Simulation summary

With r2SCAN, we obtain for the a-HfO2/Be3Au interface (remark: a learned potential made the glass; this method failed a lab check: effective work function on HfO₂) an effective work function of 3.58 eV. Calculations on Fm-3m Au(100) on Pm-3m KZnF3(100) with r²SCAN+rVV10 with HSE06 band edges (remark: this method failed a lab check: a barrier's change between two metals on one substrate) yield an electron barrier of 3.17 eV and a hole barrier of 3.21 eV. Calculations on LaH2(111) on Ca(111) with r²SCAN+rVV10 yield a work of separation of 1.27 J/m², a shortest distance across of 2.31 Å and a contact potential of -0.452 eV. With r²SCAN+rVV10, we obtain for TlI(001) on Ag2SiS3(001) a work of separation of 0.403 J/m², a shortest distance across of 2.85 Å and an interface dipole of -0.428 eV. With r²SCAN+rVV10 with HSE06 band edges, we obtain for P63/mmc MoTe2(0001) on Pa-3 SrN2O6(111) a valence offset (film less substrate) of 4.52 eV and a conduction offset (film less substrate) of -0.0490 eV. With r²SCAN+rVV10, we obtain for Cu(100) on Sr2Si(100), fit 3 (remark: this method failed a lab check: work of separation) a work of separation of 1.30 J/m². With r²SCAN+rVV10 with HSE06 band edges, we obtain for ZnGeAs2(110) covered by Sc3InN(110) (remark: this method failed a lab check: a barrier's change between two metals on one substrate) an electron barrier of 0.597 eV and a hole barrier of 0.424 eV. With r²SCAN+rVV10, we obtain for HfSiS(001) on Si3Ge(110) [diamond structure (100)] a shortest distance across of 2.29 Å and an interface dipole of -0.0292 eV. Calculations on P63/mmc TiSe(10-10) on P-4m2 AlGaAs2(100) [zincblende (110)] with r²SCAN+rVV10 (remark: this method failed a lab check: work of separation) yield a work of separation of 0.679 J/m². Calculations on Tc(10-10) on Cu(100), fit 3 with r²SCAN+rVV10 yield a work of separation of 3.78 J/m², a shortest distance across of 2.43 Å and a contact potential of 0.0470 eV. With r²SCAN+rVV10, we obtain for P63/mmc La(0001) on F-43m BAs(111)A, fit 3 a shortest distance across of 2.66 Å and an interface dipole of -1.50 eV. With r²SCAN+rVV10, we obtain for Cu3Ge(100) on V3S(101) a work of separation of 3.25 J/m², a shortest distance across of 2.45 Å and a contact potential of 0.701 eV. With r²SCAN+rVV10, we obtain for TiN(100) on WSi2(001) a work of separation of 1.62 J/m², a shortest distance across of 1.83 Å and a contact potential of -1.80 eV. Calculations on PdGe/GaSb(001) with r2SCAN yield an interface energy of 0.536 J/m². Calculations on Pnma K2SO4(001) on P21/m ZrSe3(001) with r²SCAN+rVV10 with HSE06 band edges yield a valence offset (film less substrate) of -0.906 eV and a conduction offset (film less substrate) of 5.73 eV. Calculations on the B(01-12)/CaZn2As2(0001) heterointerface with r²SCAN+rVV10 with HSE06 band edges yield a valence offset (film less substrate) of 0.108 eV and a conduction offset (film less substrate) of 0.947 eV. With r²SCAN+rVV10 with HSE06 band edges, we obtain for a bilayer with Sb2Te2Se on top of Bi2Te3 an electron barrier from the lower sheet into the upper of 0.603 eV. Calculations on the Lu2Ti2O7(100)/KI(100) heterointerface with r²SCAN+rVV10 with HSE06 band edges yield a valence offset (film less substrate) of -0.482 eV and a conduction offset (film less substrate) of -0.921 eV. Calculations on the NdOBr(001)/MgGeAs2(001) heterointerface, fit 2 with r²SCAN+rVV10 with HSE06 band edges (remark: 4f levels left out) yield a valence offset (film less substrate) of -2.60 eV and a conduction offset (film less substrate) of 1.38 eV. Calculations on the interface between a-P2O5 and GaN with r2SCAN (remark: a learned potential made the glass) yield an insulator density of 1.92 g/cm³ and an insulator's optical permittivity of 1.99. With r²SCAN+rVV10, we obtain for YB4(100) on TiN(100) a work of separation of 1.42 J/m², a shortest distance across of 2.26 Å and a contact potential of 0.887 eV. With r2SCAN, we obtain for Ti6C5 (C2/m) a magnetic moment of 0.00 μB/atom. With r²SCAN+rVV10, we obtain for TaSb2(20-1) on KCl(100) (remark: this method failed a lab check: work of separation) a work of separation of 0.229 J/m². With r²SCAN+rVV10, we obtain for Al(111) on Ta2Ni(110) a work of separation of 5.09 J/m², a shortest distance across of 2.36 Å and a contact potential of -0.239 eV. Calculations on MnAs(10-10) on Ag2O(110) with r²SCAN+rVV10 (remark: this method failed a lab check: work of separation) yield a work of separation of 2.00 J/m². Calculations on Im-3m Fe(110) on Fm-3m Pt(111) with r²SCAN+rVV10 yield a work of separation of 5.22 J/m², a shortest distance across of 2.37 Å and a contact potential of -0.776 eV. With r²SCAN+rVV10 with HSE06 band edges, we obtain for P63/mmc C(0001) on F-43m InSb(110) (remark: this method failed a lab check: a barrier's change between two metals on one substrate) an electron barrier of 0.136 eV and a hole barrier of -0.0474 eV. Calculations on the AlGaN2(100) [wurtzite (11-20)]/hexagonal GaN(11-20) heterointerface, fit 2 with r²SCAN+rVV10 with HSE06 band edges yield a valence offset (film less substrate) of -0.454 eV and a conduction offset (film less substrate) of 0.735 eV. Calculations on CoAsS(100) on Si(100), fit 2 with r²SCAN+rVV10 yield a work of separation of 2.02 J/m², a shortest distance across of 2.30 Å and an interface dipole of 0.176 eV. With r²SCAN+rVV10, we obtain for SrMg(110) on Ca4P2O(001) a shortest distance across of 2.72 Å and an interface dipole of 0.945 eV. With r²SCAN+rVV10 with HSE06 band edges, we obtain for I-4 ZnIn2Te4(100) on F-43m InP(100), fit 2 a valence offset (film less substrate) of 0.398 eV and a conduction offset (film less substrate) of 0.463 eV. With r²SCAN+rVV10, we obtain for WN(0001) on WC(11-20), fit 3 a work of separation of 7.30 J/m², a shortest distance across of 2.13 Å and a contact potential of 0.467 eV.